The band of the bend of OH bonded to Si (mixed with the Si-O stretch of OH bonded to Si; the higher in wavenumber of 2 such; one mode per cell) at the reacting site after the step O-H* + HfCl4 → O-HfCl3* + HCl on α-cristobalite SiO2(101) slab bearing 4.9 single silanols (≡Si-OH) per square nanometer of surface (1.6 nm² supercell) was studied in rev-vdW-DF2 (remark: such values missed their lab check in r2SCAN+rVV10; the product may have lower forms), where its harmonic normal-mode frequency equals 895 cm⁻¹.